1. Ba4PI4Br (C2/m), -1.6% biaxial strain in the (100) plane: vdW-DF-cx calculated smallest direct gap 1.831 eV
2. tetragonal Ti₂As₃S (P4mm, no. 99): HSE06 (remark: doubtful: it includes the strain energy of another functional's geometry) formation energy -0.77 eV per atom
3. cubic Au₃In (Pm3̄m, no. 221): r²SCAN density 15.92 g/cm³, mean distance to the nearest neighbour 2.964 Å, lattice constant a 4.191 Å, mean distance from the Au site to its 12 nearest neighbours 2.964 Å
4. rhombohedral CsClBr₆ (R3̄m, no. 166): PBEsol transverse speed of sound in a polycrystal 0.965 km/s, elastic Debye temperature 97.59 K
5. orthorhombic Ag₂CdTiS₂Te₂ (Fmm2, no. 42): PBEsol volume 26.3 Å³ per atom
6. hexagonal LaSi₂ (P6/mmm, no. 191): AM05 density of states within about 0.4 eV of the Fermi level 0.625 states/eV per atom
7. Cu2Al3 (P-3m1): TASK calculated band gap 0.00 eV
8. monoclinic SrGdO₄ (Cm, no. 8): r²SCAN (remark: doubtful: the cells may be in different spin or electronic states, so their differences needn't come from the stated change; without LO-TO splitting) highest zone-center phonon 1155 cm⁻¹
9. alpha-SnS (Pnma), +1% uniaxial strain along [001]: PBEsol (remark: doubtful: it relaxed to a cell whose proportions differ from the given one's by over 8%) energy relative to the unstrained cell 0.178 meV/atom, uniaxial stress, positive in tension 0.241 GPa
10. Be2SnPbSb4 (I-4): SCAN density of states within about 0.4 eV of the Fermi level 0.110 states/eV per atom, energy of mixing from BeSnSb2 and BePbSb2 in the I-42d structure 0.526 meV/atom
11. rhombohedral Li₂MgZnN₂ (R3m, no. 160): r²SCAN lowest optical phonon at the zone centre (negative if imaginary) 203.5 cm⁻¹, mean electronic relative permittivity 5.314, long-wavelength refractive index (mean over directions) 2.305
12. YScO3 (P21/m): PBEsol calculated smallest direct gap 4.325 eV
13. FeGa2Se4 (P-42m): LDA (remark: not the ground state) density of states within about 0.2 eV of the Fermi level 0.357 states/eV per atom, spin polarisation near the Fermi level -99.70 %, largest spin moment on one atom 3.349 μB
14. CaZn3Al (I4mm), at 2 GPa: HSE06 calculated band gap 0.00 eV
15. rhombohedral Zn₂AlGa₃O₈ (R3̄m, no. 166): r2SCAN+D3(BJ)-ATM static dielectric constant 9.9
16. Cs2HgF5 (P4/mmm): r²SCAN density of states within about 0.2 eV of the Fermi level 0.766 states/eV per atom
17. monoclinic NbW₄Mo (C2/m, no. 12), uniaxial [010] strain of -3%: PBEsol volume 15.7 Å³ per atom
18. rhombohedral Sb₂Se₂Te (R3m, no. 160): HSE06+D3(BJ) calculated smallest direct gap 0.440 eV
19. monoclinic SrCaAu₂Zn₂ (C2/m, no. 12): PET-MAD-S 1.6 (machine-learned potential) volume 23.6 Å³ per atom
20. CaZnOSe (P63mc), on the lattice of CaZnOS: HSE06 calculated smallest direct gap 3.456 eV
21. Sc2SiGeSe6 (R3), -4.5% biaxial strain in the (0001) plane, other dimensions held: r2SCAN+D3(BJ) (remark: without LO-TO splitting) highest zone-center phonon 475 cm⁻¹
22. orthorhombic MoP (Cmcm, no. 63): PBEsol density of states within about 0.2 eV of the Fermi level 0.605 states/eV per atom, mean Fermi velocity 5.033 10⁵ m/s
23. cubic CuS (Fm3̄m, no. 225): HSE06 density of states within about 0.4 eV of the Fermi level 0.444 states/eV per atom, highest zone-centre vibration of the computed cell 285.8 cm⁻¹
24. Sn2Si3C4Ge (R3m), at 1.5 GPa: r²SCAN (remark: without LO-TO splitting) highest zone-center phonon 822 cm⁻¹